* h-BN, C atom occupying a B lattice site neighboring a Mg atom occupying a B lattice site (CB–MgB), C1-symmetric configuration, charge 0, at the experimental lattice: PBEsol minimum C-N bond distance at the defect site 1.307 Å